Calculations on AlZn2Ni in P63/mmc, No. 194 with PBEsol yield a formation enthalpy of -0.3 eV atom⁻¹.